Calculated properties

The (11-20) surface of TiPo (space group P63/mmc) (7.4 Å film) was studied in r2SCAN, where its surface energy γ equals 0.50 J m-2.

Within r2SCAN, the As₂Ga₃InN₂ (010) surface (space group Cm) (3.6 Å thick film) is found to have a surface energy γ of -0.03 J m-2.

Within r2SCAN, the HfNi₂Ti (112̄0) surface (space group R3̄m) (8.3 Å thick film) is found to have a surface energy γ of 2.06 J m-2.

Within r2SCAN, the (10-10) surface of BaCrS3 (space group P63/mmc) (22.8 Å film) (remark: doubtful: it includes the strain energy of another functional's geometry) is found to have a surface energy γ of 0.29 J m-2.

Within GAM, a (010)-oriented surface of ZnWO₄ (zinc tungstate) (space group P2₁/c) (7.0 Å thick film) (remark: doubtful: it includes the strain energy of another functional's geometry) is found to have a surface energy γ of 0.17 J m-2.

Within PBEsol, the AlP₃Si (100) surface (space group Pnma) (8.8 Å thick film) (remark: doubtful: the cells may differ in a second way, such as a distortion that only some of them made, so their differences needn't come from the stated change) is found to have a surface energy γ of 0.84 J m-2.

The (10-10) surface of Y3RhIn2Al3 (space group P-62m) (18.5 Å film) was studied in LDA (remark: doubtful: it includes the strain energy of another functional's geometry), where its surface energy γ equals 1.38 J m-2.

the InLa₄Te₃ (100) surface (space group I4/mmm) (16.0 Å thick film) was studied in MACE-MPA-0 (machine-learned potential), where its surface energy γ equals 0.46 J m-2.

the Ba₂MgO₃ (001) surface (space group C2/c) (6.2 Å thick film) was studied in r2SCAN+D3(BJ), where its surface energy γ equals 0.94 J m-2.

Within PET-OMat-S (machine-learned potential), the (101) surface of Hf5PtZn4 (space group P4/mmm) (6.5 Å film) is found to have a surface energy γ of 1.58 J m-2.

the CN₃Ta₄ (112̄0) surface (space group P6̄m2) (5.9 Å thick film) was studied in r2SCAN, where its surface energy γ equals 3.20 J m-2.

the CdGeSe₄Tl₂ (001) surface (space group I4̄2m) (6.7 Å thick film) was studied in PBEsol, where its surface energy γ equals 0.71 J m-2.

the BiPtSb (001) surface (space group P2₁3) (9.9 Å thick film) was studied in GAM (remark: doubtful: it includes the strain energy of another functional's geometry), where its surface energy γ equals 0.29 J m-2.

Within PBEsol, the Al₅Mn (101̄0) surface (space group P6₃22) (8.2 Å thick film) (remark: doubtful) is found to have a surface energy γ of 1.70 J m-2.

the Ag₂RhZr (100) surface (space group I4/mmm) (3.8 Å thick film) was studied in SevenNet-0 (machine-learned potential), where its surface energy γ equals 1.35 J m-2.

Within BLYP, the FeIO₆Sr (112̄0) surface (space group P312) (7.8 Å thick film) (remark: not the ground state; doubtful: it includes the strain energy of another functional's geometry) is found to have a surface energy γ of -0.01 J m-2.

The (110) surface of K2MnHgCl6 (space group P-1) (3.6 Å film) was studied in r2SCAN+rVV10 (remark: not the ground state; doubtful: it includes the strain energy of another functional's geometry), where its surface energy γ equals 0.24 J m-2.

the NiTiZr₂ (110) surface (space group P4mm) (8.7 Å thick film) was studied in r2SCAN, where its surface energy γ equals 1.65 J m-2.

Within r2SCAN+D3(BJ)-ATM, the Ag₃SiTe₄ (100) surface (space group I4̄2m) (15.4 Å thick film) is found to have a surface energy γ of 0.49 J m-2.

Within r2SCAN, the BaGeO₆Os (112̄0) surface (space group P312) (7.7 Å thick film) is found to have a surface energy γ of 0.50 J m-2.

the Cd₃S₃TeZn (112̄0) surface (space group R3m) (12.4 Å thick film) was studied in PBEsol+D3(BJ) (remark: doubtful: it includes the strain energy of another functional's geometry), where its surface energy γ equals 0.88 J m-2.

Within HSE06, the IrLa₄Ru (010) surface (space group Cmmm) (14.2 Å thick film) (remark: doubtful: it includes the strain energy of another functional's geometry) is found to have a surface energy γ of 0.69 J m-2.

the Sc₂SeTe (112̄0) surface (space group P6₃/mmc) (7.8 Å thick film) was studied in PBEsol, where its surface energy γ equals 0.97 J m-2.

the AgCa₂Y (110) surface (space group P4mm) (5.2 Å thick film) was studied in r2SCAN+SOC (remark: doubtful: it includes the strain energy of another functional's geometry), where its surface energy γ equals 0.65 J m-2.

Within HSE06, the LaO₆PtSb (112̄0) surface (space group P312) (7.9 Å thick film) is found to have a surface energy γ of 1.54 J m-2.

the CSi₃Sn₂ (010) surface (space group Cm) (7.7 Å thick film) was studied in optB88-vdW (remark: doubtful: it includes the strain energy of another functional's geometry), where its surface energy γ equals 1.14 J m-2.

the LaPdSn₂ (100) surface (space group Cmcm) (4.5 Å thick film) was studied in HISS (remark: doubtful: it includes the strain energy of another functional's geometry), where its surface energy γ equals 0.95 J m-2.

the Au₃CuNi₂Sn₆ (112̄0) surface (space group P3̄1m) (3.6 Å thick film) was studied in AM05 (remark: doubtful: it includes the strain energy of another functional's geometry), where its surface energy γ equals 0.91 J m-2.

the Al₃CuPd₂ (112̄0) surface (space group P3̄m1) (8.5 Å thick film) was studied in PET-OMat-S (machine-learned potential), where its surface energy γ equals 1.04 J m-2.

the Ac₂S₂Te (101̄1) surface (space group P3̄m1) (11.1 Å thick film) was studied in PBEsol, where its surface energy γ equals 0.92 J m-2.

the Ba₃CrN₃ (0001) surface (space group P6₃/m) (10.8 Å thick film) was studied in WC (remark: doubtful: it includes the strain energy of another functional's geometry), where its surface energy γ equals 0.67 J m-2.

the AgAsPbS₃ (001) surface (space group P2₁/c) (7.3 Å thick film) was studied in r2SCAN, where its surface energy γ equals 0.27 J m-2.